According to Meep, on r2SCAN, SnRu₃W₃Ta₂Ti (P4/nmm) has a wire-grid polarization extinction ratio (PER) at 248 nm of 34.5 dB and a wire grid polariser transmission at 248 nm of 48 %.
At the hybrid DFT (HSE06) level, SnGeSe₄ (P4₁22) shows a calculated lowest direct bandgap of 0.73 eV.
According to hybrid DFT (HSE06), Sb₄B₂O₉ (P2₁) (remark: without LO-TO splitting) has a top zone-centre optical mode of 1431 cm^-1.
At the r2SCAN+U level, Mn₂AgLaSr₃O₉ (P321) shows a shear modulus of elasticity of 61 GPa and an elastic modulus (E) of 156 GPa.
At the r2SCAN+rVV10 level, Ga₂Hg₄Te₆IBr (P1) (temperature: 300) shows a phonon thermal conductivity along the c axis at 300 K from r2SCAN Boltzmann transport calculations of 0.50 W m-1 K-1.
According to DFT (r2SCAN), Na2CN2 (C2/m) has a volume of 12.7 Å³/atom.
According to DFT (r2SCAN), Sn₂Ti₅H₈ (Cmmm) has an E_f of -0.44 eV/atom.
At the DFT (r2SCAN) level, BiKO₃ (R3̄c) shows a net magnetization of 0.00 μB/atom.
According to DFT (r2SCAN), IrMn₃ (P6₃/mmc) has a net magnetization of 1.00 μB/atom.
According to r2SCAN, with independent particles, Bi₆CaS₄ (P3̄m1) (gap: HSE06, wavelength: 365, period: 100, width: 30, height: 150) has a refractive index n of the film at 365 nm of 3.70 and an imaginary part of the film's refractive index at 365 nm of 2.55.
At the DFT (r2SCAN) level, Al4Si4C7 (R-3m) shows a shear modulus of elasticity of 157 GPa and an elastic modulus (E) of 371 GPa.
According to DFT (PBEsol), Mo₂BC (Cmcm) has a bulk modulus of 339 GPa.
According to DFT (r2SCAN), a (101̄0) slab of NiCrSb₂ (P3̄m1) has a surface energy of 0.85 J/m².
According to r2SCAN+rVV10, NaSrHgBi (P42/mmc) has an E_f of -0.69 eV/atom.
According to DFT (PBEsol), the (10-10) surface of Ti2MoC2O (P63/mmc) has a surface energy of 2.07 J/m².
At the DFT (r2SCAN) level, Mn₂Pa (Fd3̄m) shows an E_f of -0.02 eV/atom.